When vacancy-mediated migration of Ni in RhAl [Pm-3m, No. 221] (substitutional on the Rh site, paired with V_Rh) is calculated with PBEsol on r²SCAN geometries (remark: the same calculation in r2SCAN missed its lab check; an upper bound), the activation energy of diffusion at a fixed vacancy concentration is 3.39 eV.